[PET-OMat-S (machine-learned potential)] InGaAlP3 (space group P3m1), ε_biax = +1% in the (0001) plane: energy relative to the unstrained cell = 2.116 meV/atom, mean in-plane stress, positive in tension = 1.475 GPa
[SevenNet-l3i5 (machine-learned potential)] SrPbNb2O6 (space group P4/mmm), ε_biax = +2% in the (001) plane: energy relative to the unstrained cell = 11.70 meV/atom, mean in-plane stress, positive in tension = 6.582 GPa
[DFT-LDA] cubic CsCdCl3, ε_biax = +2% in the (001) plane: energy relative to the unstrained cell = 4.612 meV/atom, mean in-plane stress, positive in tension = 1.549 GPa
[DFT-LDA] CdO (space group F-43m), -1% biaxial strain in the (110) plane: energy relative to the unstrained cell = 0.987 meV/atom, mean in-plane stress, positive in tension = -0.989 GPa
[PET-OMAD-S (machine-learned potential)] MgZn5O6 (space group P-4m2), +1.5% uniaxial deformation along [100], cell otherwise fixed: energy relative to the unstrained cell = 1.733 meV/atom, uniaxial stress, positive in tension = 3.094 GPa
[GFN1-xTB (tight binding)] fluorite-type NiSi2, uniaxial strain ∥ [110]: -2.25%: energy relative to the unstrained cell = -2.488 meV/atom, uniaxial stress, positive in tension = 1.865 GPa
[PET-OMat-S (machine-learned potential)] ScGaAl6N8 (space group C2/m), +0.75% biaxial strain in the (100) plane: energy relative to the unstrained cell = 1.275 meV/atom, mean in-plane stress, positive in tension = 2.887 GPa
[MACE-MPA-0 (machine-learned potential)] TiSiO4 (space group C2), ε_biax = +0.5% in the (100) plane: energy relative to the unstrained cell = 0.152 meV/atom, mean in-plane stress, positive in tension = 0.276 GPa
[GGA-PBE] In6AlAs4Sb3 (space group R3m), ε_biax = -1% in the (0001) plane: energy relative to the unstrained cell = 1.927 meV/atom, mean in-plane stress, positive in tension = -0.978 GPa
[GGA-PBEsol] Pb2SnTiO6 (space group P4mm), +2% biaxial strain in the (001) plane: energy relative to the unstrained cell = 7.752 meV/atom, mean in-plane stress, positive in tension = 4.686 GPa
[MACE-MPA-0+D3(BJ) (machine-learned potential)] MgTiO3 (space group C2/m), ε_biax = +3% in the (001) plane: energy relative to the unstrained cell = 15.03 meV/atom, mean in-plane stress, positive in tension = 6.853 GPa
[MACE-MPA-0 (machine-learned potential)] Ge5SiN8 (space group I-4), +2.25% shear strain between [100] and [001]: energy relative to the unstrained cell = 2.350 meV/atom, shear stress = 2.933 GPa
[GGA-PBE] ZrNbCN (space group P4mm), +3% uniaxial strain along [001] (remark: doubtful): energy relative to the unstrained cell = 15.54 meV/atom
[PET-MAD-S 1.6 (machine-learned potential)] Sr3ZrHf2O9 (space group P4/mmm), ε_biax = -3% in the (001) plane: energy relative to the unstrained cell = 34.35 meV/atom, mean in-plane stress, positive in tension = -13.96 GPa
[PBE+D3] Li2SnN2 (space group P-3m1), uniaxial strain ∥ [0001]: +0.5%: energy relative to the unstrained cell = 0.144 meV/atom, uniaxial stress, positive in tension = 0.871 GPa
[GGA-PBEsol] BaAlGeH (space group P3m1), uniaxial strain ∥ [0001]: -0.75%: energy relative to the unstrained cell = 0.229 meV/atom, uniaxial stress, positive in tension = -0.405 GPa
[r²SCAN] Ag8SnSe6 (space group Pmn21), +3% biaxial strain in the (001) plane: energy relative to the unstrained cell = 5.678 meV/atom, mean in-plane stress, positive in tension = 1.340 GPa
[GGA-PBE] tetragonal perovskite BaTiO3, ε_biax = +0.75% in the (001) plane: energy relative to the unstrained cell = 1.024 meV/atom, mean in-plane stress, positive in tension = 1.704 GPa
[PET-OMat-S (machine-learned potential)] FePtPdNi (space group Pmmm), uniaxial strain ∥ [001]: -2%: energy relative to the unstrained cell = 2.563 meV/atom, uniaxial stress, positive in tension = -2.969 GPa
[revPBE] KLaTe2 (space group R-3m), +3% uniaxial strain along [1-100], other dimensions held: energy relative to the unstrained cell = 5.082 meV/atom, uniaxial stress, positive in tension = 1.294 GPa
[DFT-LDA] ordered Ba0.5Sr0.5O (space group R-3m), +1.5% shear, axes [0001] and [11-20]: energy relative to the unstrained cell = 0.752 meV/atom, shear stress = 0.875 GPa
[rigid-ion Morse (force field)] cubic SrSnO3 (space group Pm-3m), uniaxial strain ∥ [111]: -2%: energy relative to the unstrained cell = 3.823 meV/atom, uniaxial stress, positive in tension = -4.547 GPa
[CHGNet 0.3.0 (machine-learned potential)] AgPd2FeO4 (space group C2/m), -3% biaxial strain in the (001) plane: energy relative to the unstrained cell = 9.920 meV/atom, mean in-plane stress, positive in tension = -3.640 GPa
[PET-OMat-S (machine-learned potential)] SmSbTe (space group P4/nmm), +0.75% shear, axes [110] and [001]: energy relative to the unstrained cell = 0.142 meV/atom, shear stress = 0.214 GPa
[r²SCAN] In3As2Sb (space group P1), +2.25% biaxial strain in the (010) plane, other dimensions held: energy relative to the unstrained cell = 11.39 meV/atom, mean in-plane stress, positive in tension = 2.537 GPa
[PET-MAD-S 1.6 (machine-learned potential)] TiTaAl6 (space group P4/mmm), ε_biax = -1% in the (001) plane: energy relative to the unstrained cell = 2.749 meV/atom, mean in-plane stress, positive in tension = -2.902 GPa
[PBE+D3(BJ)] InGaP2 (space group P3m1), +3% uniaxial strain along [11-20], other dimensions held: energy relative to the unstrained cell = 7.522 meV/atom, uniaxial stress, positive in tension = 3.369 GPa
[MACE-MPA-0 (machine-learned potential)] TiBiFe2O6 (space group R3), +1.12% shear strain between [11-20] and [0001] (remark: not the ground state): energy relative to the unstrained cell = 0.101 meV/atom, shear stress = 0.249 GPa
[GGA-PBE] kalsilite (KAlSiO4) (space group P63), +2% biaxial strain in the (0001) plane: energy relative to the unstrained cell = 4.006 meV/atom, mean in-plane stress, positive in tension = 2.028 GPa
[SevenNet-0 (machine-learned potential)] CrTiZrN3 (space group Imm2), +2% biaxial strain in the (001) plane, other dimensions held: energy relative to the unstrained cell = 15.21 meV/atom, mean in-plane stress, positive in tension = 11.32 GPa
[EAM (force field)] Co3Ag (space group Pmmm), ε_biax = +3% in the (001) plane: energy relative to the unstrained cell = 13.37 meV/atom, mean in-plane stress, positive in tension = 5.577 GPa
[GGA-PBE] Bi7Sb (space group R3m), uniaxial strain ∥ [0001]: +2%: energy relative to the unstrained cell = 0.960 meV/atom, uniaxial stress, positive in tension = 0.429 GPa